Simulation summary

When C8H8Br2N2OSTe (P-1) is calculated with r²SCAN+rVV10, the C 2p PDOS per atom integrated over occupied states is 2.8, the VBM-referenced center of mass of the occupied C 2p partial DOS is -5.44 eV, the H 1s PDOS per atom integrated over occupied states is 0.6, the VBM-referenced center of mass of the occupied H 1s partial DOS is -5.92 eV, the O 2p PDOS per atom integrated over occupied states is 4.8 and the VBM-referenced center of mass of the occupied O 2p partial DOS is -3.26 eV.
When tetragonal MnGe₂Te₂F₂ (P-4m2) is calculated with DFT (r2SCAN), the spacing between the uppermost valence band and the next one of like spin is 0.40 eV.
We ran r²SCAN+rVV10 on tetragonal Sr₂RhN (P4/mmm) and found that its calculated electronic band gap is 0.00 eV.
We ran hybrid DFT (HSE06) on tetragonal EuMnSbF (P4/nmm) and found that its calculated minimum direct band gap is 1.36 eV.